First-principles data

Within r2SCAN, AsH2K in Pmmn is found to have a size of the As NMR quadrupolar coupling C_Q of 240 MHz, a highest-frequency As NQR line of 128 MHz, an electric field gradient V_zz at H of 1.44 ×10²¹ V/m², a η of the EFG at H of 0.19, a size of the H NMR quadrupolar coupling C_Q of 0.099 MHz and a highest-frequency H NQR line of 0.079 MHz.

Within r2SCAN, ScZrPt4Ga2 in P-6m2 is found to have a size of the Zr NMR quadrupolar coupling C_Q of 24.2 MHz, a highest-frequency Zr NQR line of 7.25 MHz, an electric field gradient V_zz at Ga of 10.3 ×10²¹ V/m², a η of the EFG at Ga of 0.00, a size of the Ga NMR quadrupolar coupling C_Q of 42.7 MHz and a highest-frequency Ga NQR line of 21.4 MHz.